{"compound": "O3SiZn", "space_group": "#72", "system": "As_Si center, 1 out of 8", "method": "HSE06", "lattice constant a [Å]": 9.326, "lattice constant b [Å]": 10.68, "lattice constant c [Å]": 5.607, "mean distance from the doped site to its 4 nearest neighbours [Å]": 1.785, "change in volume per atom [%]": -0.413}